Computed values

Compound, System, Method, Remark, Strain energy with respect to the stress-free structure [meV per formula unit], Average in-plane normal stress (positive in tension) [GPa]
NaCl-type MgO with 4 Be substituted for Mg per 16 formula units, "one SQS realization, (111) film biaxially strained by +2%, symmetry P1", LDA, not checked against measurements; for one orientation of the dopants, 13.9, 6.1